Simulation summary

CuTiSn (P63mc, No. 186) was studied in DFT (r2SCAN) (remark: doubtful: it includes the strain energy of another functional's geometry), where its formation energy equals -0.24 eV/atom.